DFT results

## AlSiTe3 [P-31m, no. 162]
r2SCAN+D4, averaged at 300 K results
mean hole effective mass m_h*: 0.56 m₀

## ZnAsSe3 [R-3, no. 148]
r2SCAN+rVV10, averaged at 300 K results
mean hole effective mass m_h*: 0.83 m₀

## Bi2TlRbS4 [R-3m, no. 166]
r2SCAN, averaged at 300 K results
mean hole effective mass m_h*: 1.38 m₀

## Bi2O2S [Pnnm, no. 58]
r2SCAN+rVV10, averaged at 300 K results
mean hole effective mass m_h*: 1.03 m₀

## HgLiSeBr [Pmm2, no. 25]
a calculation of effective masses (r2SCAN on HSE06's structure, without spin-orbit coupling) results
mean hole effective mass m_h*: 0.36 m₀
electron density-of-states effective mass: 0.26 m₀
smallest principal value of the conduction-band effective mass tensor: 0.12 m₀
m*_e along the heaviest axis: 0.51 m₀
splitting between the lowest and next conduction bands at the conduction band minimum: 1.63 eV
DOS effective mass m_d* for holes: 1.06 m₀

## AgZn2GaTe4 [I-4]
r2SCAN+rVV10, averaged at 300 K results
mean hole effective mass m_h*: 0.47 m₀

## AgSr2LiSb2 [P-6m2, no. 187]
r2SCAN+rVV10, averaged at 300 K results
mean hole effective mass m_h*: 0.207 m₀

## Cr2SeS [C2]
r2SCAN, averaged at 300 K results
mean hole effective mass m_h*: 1.35 m₀

## Bi2InLiCs2 [Ibam, no. 72]
r2SCAN+rVV10, averaged at 300 K results
mean hole effective mass m_h*: 0.51 m₀

## BeCN2 [P1]
r2SCAN+rVV10, averaged at 300 K results
mean hole effective mass m_h*: 1.32 m₀

## Tl2Ge2Se5 [C2/c, no. 15]
r2SCAN+rVV10, averaged at 300 K results
mean hole effective mass m_h*: 1.34 m₀

## AlZnSbSe [Pmn21, no. 31]
r2SCAN+rVV10, averaged at 300 K results
mean hole effective mass m_h*: 0.32 m₀

## In2Te3Se2 [C2/m, no. 12]
r2SCAN+rVV10, averaged at 300 K results
mean hole effective mass m_h*: 0.42 m₀

## Hg3Br2 [C2/m, no. 12]
r2SCAN+rVV10, averaged at 300 K results
mean hole effective mass m_h*: 1.45 m₀

## PtNa2O2 [Immm, no. 71]
r2SCAN, averaged at 300 K results
mean hole effective mass m_h*: 2.56 m₀

## Ag2BrCl [R-3m, no. 166]
r2SCAN, averaged at 300 K results
mean hole effective mass m_h*: 0.72 m₀

## AgLiBr2 [I-42d, no. 122]
r2SCAN+rVV10, averaged at 300 K results
mean hole effective mass m_h*: 2.67 m₀

## PbSr3S4 [Pm-3m, no. 221]
r2SCAN, averaged at 300 K results
mean hole effective mass m_h*: 0.21 m₀

## CeLi8O6 [R-3, no. 148]
r2SCAN, averaged at 300 K results
mean hole effective mass m_h*: 2.82 m₀

## chalcopyrite AlAgSe2
r2SCAN+rVV10, averaged at 300 K results
mean hole effective mass m_h*: 1.13 m₀

## beta-SnS [Cmcm]
r2SCAN, averaged at 300 K results
mean hole effective mass m_h*: 0.13 m₀
experiment: SnS (orthorhombic, Pnma): hole mass 0.95 m_e (density-of-states)

## Si3H2S [C2/m, no. 12]
a calculation of effective masses (r2SCAN on HSE06+D3's structure, without spin-orbit coupling) results
mean hole effective mass m_h*: 0.35 m₀
electron density-of-states effective mass: 1.79 m₀
smallest principal value of the conduction-band effective mass tensor: 0.35 m₀
m*_e along the heaviest axis: 5.56 m₀
splitting between the lowest and next conduction bands at the conduction band minimum: 1.45 eV
DOS effective mass m_d* for holes: 0.59 m₀

## SbCl3 [P63/mmc]
r2SCAN+D4, averaged at 300 K results
mean hole effective mass m_h*: 1.24 m₀

## PbCl2-type ThS2 [Pnma]
a calculation of effective masses (r2SCAN on HSE06's structure, without spin-orbit coupling) results
mean hole effective mass m_h*: 0.68 m₀
electron density-of-states effective mass: 0.78 m₀
smallest principal value of the conduction-band effective mass tensor: 0.65 m₀
m*_e along the heaviest axis: 1.08 m₀
splitting between the lowest and next conduction bands at the conduction band minimum: 0.86 eV
density-of-states mass m_d* for holes calculated with r2SCAN: 0.72 m₀